Simulation summary

Crystal; Space group; Functional; Density of states N(E) averaged over approximately E_F ± 0.4 eV [states/eV per atom]
Co2NiAgAl4; Cmmm; DFT (LDA); 0.484